Crystal & Space group & System & Theory & Remark & Result \\
\hline
rhombohedral GdNiO$_3$ & R$\bar{3}$c, #167 & Sr$_{Gd}$, 1 in 8 & r2SCAN & doubtful: it includes the strain energy of another functional's geometry & substitution energy 2.8 eV \\
CuHfNS & R-3m & (11-20) surface, 9.0 Å film & r2SCAN+D3(BJ)-ATM & - & E$_{surf}$ 1.4 J m-2 \\